Computed values

At the VASP (PBE, one k-point) level, the Se center in a 3-µm-thick Si layer of dopant density 1.2·10¹⁵ cm⁻³ shows a log10(J_dark) of -16.7 A/cm².